Simulation summary

[rev-vdW-DF2] Li₂IrBr₄Cl₂ (space group No. 2): computed electronic band gap = 0.00 eV
[GW (G₀W₀@PBEsol)] ordered Zr₀.₇₅Ti₀.₂₅SSe (space group No. 8): computed electronic band gap = 1.03 eV
[HSE06] HgZnS2 (space group Pmn21): computed electronic band gap = 1.47 eV
[PBEsol] SrAs (space group Immm), (100) surface, 9.1 Å film (remark: doubtful: the gap is so narrow that the bands may be crossed or inverted): computed electronic band gap = 0.03 eV
[HISS] SrCu₃Si₂ (space group No. 194): computed electronic band gap = 0.00 eV
[r2SCAN] ordered Mg₀.₂Hg₀.₈Te(0 1 0) surface (space group No. 160), 6.9 Å thin film (remark: doubtful: the cell's symmetry or starting geometry may have kept it from a lower structure): computed electronic band gap = 1.25 eV
[GW (G₀W₀@PBEsol)] InAu (space group No. 221): computed electronic band gap = 0.00 eV [experiment: InAu (phase not stated): band gap 0 eV (a metal, no gap)]
[B1WC] In2Al2GaAs4Sb (space group Imm2): computed electronic band gap = 1.24 eV
[HISS] Fr₂AgAuCl₆ (space group No. 139): computed electronic band gap = 2.34 eV
[evGW@r2SCAN] Ga4PAs2Sb (space group I-4): computed electronic band gap = 1.42 eV
[PBEsol+DMFT] TaMnNi₆ (space group No. 123): computed electronic band gap = 0.00 eV
[HSE06] RbCl₃(1 0 0) surface (space group No. 2), 11.0 Å thin film: computed electronic band gap = 3.90 eV